Simulation summary

Within r2SCAN+U, Cr<sub>3</sub>Fe<sub>2</sub>O<sub>12</sub> (P2<sub>1</sub>/c, monoclinic) is found to have a formation energy per atom of -1.63 eV/atom.